Calculated properties

We ran r²SCAN with HSE06 band edges on a missing Ba atom in rhombohedral barium titanate (in the growth regime where the defect forms most readily) and found that its defect formation energy with EF halfway between the VBM and CBM is 1.40 eV. When Cu vacancy hopping in β1-Cu₃Al (path: the easiest) is calculated with r²SCAN on a learned potential's paths, the migration energy is 0.54 eV. When Sr vacancy in SrCa2P2 in P-3m1 is calculated with r²SCAN+rVV10 with HSE06 band edges (remark: further charges may be stable), the transition level ε(−1/−2) measured from the VBM is 0.59 eV and the transition level ε(−1/−2) measured down from the CBM is 1.73 eV. When Ba₂Bi₂O₂Se₃(20-1) in C2/m (top layer Se, then Bi, from the bulk band edges) is calculated with r²SCAN+rVV10, the ionisation energy is 5.01 eV.